Simulation summary

Formula  Space group  Case  Functional  Remark  Result
wadsleyite (Mg2SiO4)  -  Mn dopant on a Mg site (site 1 of 3), substituted fraction x = 1/8  PBEsol+SOC  -  total magnetization of the cell 4.999 Bohr magnetons; largest local magnetic moment (spin contribution) 4.414 Bohr magnetons; magnitude of the largest atomic orbital magnetic moment 0.000 Bohr magnetons
Si2Se  No. 63  two-dimensional crystal, layer count 1  r2SCAN+rVV10  -  heat of formation -0.2 eV/atom
KMgSbBr2Cl4  C2  -  HSE06 hybrid DFT  -  average volume per atom 32 Å³/atom
YRh4Ge2  No. 136  Ru dopant on a Rh site, substituted fraction x = 1/16  DFT (PBEsol)  -  electronic density of states near the Fermi level (within about 0.4 eV) 0.685 states/eV per atom
Zn2In3  No. 194  neutral In-on-Zn antisite, periodic cell with 30 atoms  r2SCAN+D3(BJ)-ATM+SOC  -  electronic density of states near the Fermi level (within about 0.4 eV) 0.349 states/eV per atom
TaNb6Co6  R-3m  (10-11) surface, 4.2 Å film  MS-PBEl  doubtful  work function φ 3.9 eV
V4InC2Sb  No. 187  (11-20) face, slab thickness = 4.6 Å  DFT (PBEsol)  -  surface energy 2.2 J/m²
Hf3Zr2S5Se5  No. 8  two-dimensional crystal, 2-layer slab  rev-vdW-DF2  -  hole eff. mass (directional harmonic avg.) 0.198 mₑ